Simulation summary

crystal, case, theory, remark, result
non-crystalline Ga2O3, "O atom (bonded to 3 Ga; 2.77 Å from the defect) at an O vacancy (charge +2; the missing O was bonded to 3 Ga; nearest metals Ga at 1.6 Å, Ga at 2.0 Å, Ga at 2.1 Å, Ga at 3.6 Å and Ga at 3.6 Å)", HSE06 on r2SCAN geometries, such values missed their lab check; a learned potential made the glass; includes a lasting rearrangement of the glass, C_Q(¹⁷O) 5.63 MHz
amorphous InGaZnO4 generated with a cooling rate of 3 K/ps, "O atom (bonded to 2 In and 1 Ga; 3.76 Å from the defect) at an O vacancy with one H 2.2 Å away (charge -1; as H on metal; the missing O was bonded to 2 Ga and 1 Zn; the metals nearest to the vacant site are Ga at 1.6 Å, Ga at 1.6 Å, Zn at 2.1 Å, Ga at 3.2 Å and Zn at 3.4 Å)", r2SCAN, "such values missed their lab check; a learned potential made the glass; metals trap two of the electrons, and in HSE06 such forms are almost never as stable as charge +1", C_Q(¹⁷O) 5.30 MHz; ηQ 0.18